gaseous InMe2(NHMe), name: dimethyl(methylamido)indium by ωB97M-V//ωB97X-D3(BJ) => positive-ion energy change on relaxing from the neutral's geometry -0.59 eV
SiCl2I2/C49-TiSi2(021) (Si-terminated, a < c < b) by rev-vdW-DF2 => ZPE change on adsorption 0 eV, net Bader charge of the adsorbate -0.20 e, adsorbate-induced work function change, one adsorbate per 1.36 nm² -0.02 eV, maximum harmonic vibrational wavenumber of the adsorbate 534 1/cm
bixbyite In2O3 [Ia-3], S on O's site, net spin 1 μB at charge +1 and 0 μB at charge 0 by HISS (remark: one charge is never the lowest (negative U); the host also self-traps holes; such values missed their lab check) => Eem^vert (h⁺ capture, initial q = 0) 0.36 eV, optical ionization energy (vertical) for hole detrapping from charge +1 2.93 eV
orthorhombic ScSi [Cmcm], (131) surface plane, outer planes as cut: Si2/Sc/Sc/Si2 at depths of 0.0/0.4/1.7/2.1 Å, axes: 4.0 × 9.9 × 3.7 Å by r2SCAN+rVV10//rev-vdW-DF2 (remark: not checked against measurements) => electron work function 4.54 eV